Simulation summary

BN (boron nitride) (F-43m, No. 216), (110) in-plane biaxial strain of +3% by PET-OMat-S (machine-learned potential) → ΔE vs. the undeformed cell 30.50 meV per atom, average in-plane stress (σxx + σyy)/2 (tensile > 0) 26.01 GPa
wurtzite beryllia (P63mc, No. 186), -1.5% biaxial (0001) strain at constant perpendicular cell length by DFT-r2SCAN → ΔE vs. the undeformed cell 6.250 meV per atom, average in-plane stress (σxx + σyy)/2 (tensile > 0) -9.303 GPa
B2NP (Cm), +1.5% uniaxial strain along [010], other dimensions held by PBE+D3 → ΔE vs. the undeformed cell 3.584 meV per atom, uniaxial stress (tension positive) 8.179 GPa
3R-silver indium oxide, +1% biaxial (0001) strain at constant perpendicular cell length by DFT-PBEsol → ΔE vs. the undeformed cell 1.703 meV per atom, average in-plane stress (σxx + σyy)/2 (tensile > 0) 2.371 GPa